Calculated properties

Q: What does transition-state theory on HSE06-D3(BJ)//r²SCAN+rVV10 give for the reaction O-[C3H7Cl2Si]* + HfCl4 → O-HfCl3* + [C3H7Cl2Si]Cl* at a full inhibitor layer of trichloro(propyl)silane (bound by Si(nPr)Cl3 + H* → SiC3H7Cl2* + HCl; 2.5 per nm²), less one molecule per cell, on a-HfO2 with a surface OH coverage of 6.7 per nm² (A = 1.19 nm², P = 10 Pa) (remark: not checked against measurements; an unconfirmed saddle; one patch of a glass that a learned potential made; the product can fall back, so it assumes a further step that takes 1 s; with estimated vibrations)?
A: The log10 of the net rate per site in s⁻¹ at 150 °C, ignoring competing reactions is -16.5, the log10 of the net rate per site in s⁻¹ at 250 °C, ignoring competing reactions is -13.3 and the log10 of the net rate per site in s⁻¹ at 350 °C, ignoring competing reactions is -11.2.